Computed values

Within a collision-limit estimate on ωB97M-V//PBE0-D3(BJ) with Lindemann falloff, the gas-phase reaction WO2F2 → WOF2 + O (remark: not checked against measurements; the products need a change of spin) is found to have a log10 of an upper bound on the rate constant in s⁻¹ at 300 °C, in 100 Pa of N2 of -42.8.
Within HISS, interstitial Cl in amorphous InGaZnO4 (cooled at 3 K/ps) (at a site where it rests at charge -1 as a chloride ion, with Cl bonded to Ga at 2.56 Å, Zn at 2.78 Å, Zn at 2.79 Å, Fermi level at the conduction band minimum, against ½Cl2) (remark: a learned potential made the glass; not checked against measurements; one site in one model) is found to have an E^f (q = -1) of -1.11 eV.
The reaction O-H* + Ru(EtCp)2 → O-Ru(EtCp)* + EtCpH (Ru(EtCp)2 = bis(ethylcyclopentadienyl)ruthenium) at a full inhibitor layer of acetic acid (bound by AcOH + OH* → C2H3O2* + H2O; 5.4 per nm²), less one molecule per cell, on amorphous Al2O3 with 7.2 OH/nm² (1.11 nm² slab cell, gas phase at 10 Pa) was studied in transition-state theory on rev-vdW-DF2//r²SCAN+rVV10 (remark: not checked against measurements; from a constrained structure, not a true saddle; one patch of a glass that a learned potential made; the reference layer relaxed to a lower form; the slab has a lower form; with estimated vibrations), where its Arrhenius activation energy referenced to the adsorbed state at 250 °C equals 2.65 eV, its lg(k/s⁻¹) for the reaction starting from the adsorbed state, 250 °C equals -13.7, its log10 of the backward rate constant (s⁻¹) at 250 °C equals 7.9 and its log10 of the reaction probability at 250 °C equals -25.3.
Within ωB97M-V/SMD//B3LYP-D4 with no outer waters, the reaction [Cu(H2O)4]⁺ + C2H7NO ⇌ [Cu(C2H7NO)(H2O)2]⁺ + 2 H2O in water (ligand, in any protonation state: ethanolamine) (remark: this method missed its lab check; the method's mean absolute error on like measurements is 8.1 log units) is found to have a log10 K_assoc at T = 25 °C of 6.5 and a standard reaction free energy ΔG° at 25 °C of -37.3 kJ/mol.
a single Ni adatom on bare β-Mo2N(001) (unreacted with the surface) was studied in RPBE (remark: the same calculation in r2SCAN+rVV10 missed its lab check), where its energy gain on adsorption of an isolated atom, E(slab) + E(free atom) − E(adatom/slab) equals 3.52 eV.
Within HSE06 (partly with r²SCAN force constants) + T-matrix and Boltzmann transport, a vacancy on O's site in β-Ga2O3 (C2/m) (threefold (two tetrahedral Ga neighbors) O site, charge +2, no free-carrier scattering, 1e20 defects/cm³, 300 K, relaxation-time approximation) (remark: the same calculation in r2SCAN missed its lab check on dopants that give free carriers; the defect's scattering is probably a little low; a lower structure may have been missed; this charge state may not be the stable one) is found to have a phonon frequency at 50% thermal conductivity accumulation of 2.0 THz and a phonon MFP at 50% thermal conductivity accumulation of 66 nm.
The band of the rock of SiH3 bonded to Ge (4 modes per cell) at the reacting site after the step Si2H6(g) → SiH3* + SiH3* (at neighbouring atoms of two dimers in one row (bare Ge and bare Ge)) on H/Si(001)-(2×1) (fully covered apart from the reacting sites) (cell area 2.4 nm²) was studied in r²SCAN+rVV10 (remark: the product may have lower forms), where its intensity-weighted band centre (harmonic) equals 509 cm⁻¹ and its ω_harm (D in place of H) equals 380 cm⁻¹.
the decomposition of surface-bound SiF4 to surface-bound SiF3 and fluorine adatom on Ru(0001) was studied in harmonic transition-state theory on RPBE//rev-vdW-DF2 (remark: DFT didn't follow the whole path), where its log10 of the reverse rate constant in s⁻¹ at 300 °C, per site at unit coverages equals 7.8 and its reactive sticking coefficient at 300 °C (log10) equals -13.1.